Sc2InAlC (P4/mmm), Zn substituting for In, 25% Zn by DFT-LDA → density of states within about 0.4 eV of the Fermi level 0.349 states/eV per atom
GaNi3Pt4 (C2/m, #12), V_Ga⁰, relative to the pure elements, supercell of 32 atoms by PET-OMat-S (machine-learned potential) → formation energy 2.5 eV
Ti3MgC (Pm-3m, #221), In_Mg, 1/8 substitution by PET-OMAD-S (machine-learned potential) → substitution energy -1.3 eV
C54 Al2Ru, Mn_Ru, with 12.5% manganese by r2SCAN meta-GGA → lattice constant a 4.701 Å, lattice constant b 7.984 Å, lattice constant c 8.783 Å, mean distance from the doped site to its 10 nearest neighbours 2.637 Å, change in volume per atom -0.054 %
Zn2SnCdTe4(100) (I-4, #82), film thickness 9.8 Å by HISS+SOC → electron affinity 4.3 eV
Au3AgLa4 (Pm, #6) by r2SCAN meta-GGA → volume 28 Å³/atom
Ti4Au4Al3In (Imm2) by r2SCAN meta-GGA → mean distance from In to its 11 nearest neighbours 2.897 Å
D022 Pd3Nb, Mg_Pd (site 2 of 2), 1/27 substitution by DFT (PBEsol) → substitution energy 0.6 eV
SnSSe (C2/m, #12), two-dimensional crystal, 1L nanosheet by r²SCAN+D3(BJ)-ATM → formation energy -0.4 eV/atom
AuLaSTe (R-3m, #166), two-dimensional crystal, layer count 2 by LDA (VWN) → density of states within about 0.2 eV of the Fermi level 0.035 states/eV per atom
Al4Cu2Co (C2/m, #12) by rev-vdW-DF2 → density of states within about 0.2 eV of the Fermi level 0.499 states/eV per atom
MoWTi2S8 (Pmm2, #25), V_S⁰ (next to 2 Ti and 1 W), 24 atoms/cell by r²SCAN+D3(BJ) → mean outward shift of the defect site's first shell of neighbours 0.210 Å, largest shift of a host atom 0.496 Å
TiNbWAl9 (Cm), neutral Al vacancy (next to 8 Al, 3 Nb and 1 Ti), 36-atom cell by HSE06 hybrid DFT → density of states within about 0.4 eV of the Fermi level 0.261 states/eV per atom
Zn2TlRbSb2(11-20) (P-3m1, #164), film thickness 9.0 Å by DFT (PBEsol) → ionization potential 3.8 eV
Pd2Ta (Immm, #71), Al_Pd, 1/18 substitution by r2SCAN meta-GGA → density of states within about 0.4 eV of the Fermi level 0.527 states/eV per atom
Ta4Zr3C7 (C2/m, #12), Sc_Zr (site 1 of 2), 1/9 substitution by DFT (PBEsol) → density of states within about 0.4 eV of the Fermi level 0.261 states/eV per atom
Ca8Y (I4/mmm), neutral Ca vacancy (next to 10 Ca and 2 Y), 27-atom cell, Ca-rich by HSE06 hybrid DFT (remark: doubtful: it includes the strain energy of another functional's geometry) → formation energy 1.4 eV
AlFe6Si (P4/mmm, #123), Ge_Si, 1/4 substitution by PET-OMat-S (machine-learned potential) → substitution energy 0.7 eV
Sn2S3Se, sheet by DFT (PBEsol) → electron affinity 5.3 eV
SrPtPoO6 (P312), (11-20) surface, 10.8 Å film by HISS → calculated band gap 1.7 eV
SnGe5Si2 (Pmm2, #25), Sb_Sn, 1/4 substitution by DFT (PBEsol) → density of states within about 0.4 eV of the Fermi level 0.218 states/eV per atom
PdRh2La2(100) (P4/mbm, #127), film thickness 11.0 Å by HSE06 hybrid DFT → work function 2.9 eV
Ni2Fe3Mn (P4mm, #99) by DFT (PBEsol) → density of states within about 0.4 eV of the Fermi level 1.220 states/eV per atom, spin polarisation near the Fermi level -35.22 %, elastic constant C11 197.1 GPa, elastic constant C12 201.9 GPa, elastic constant C13 159.9 GPa, elastic constant C33 202.5 GPa
BiTb2O2(100) (I4/mmm, #139), film thickness 7.7 Å by DFT (PBEsol) → surface energy 1.0 J/m2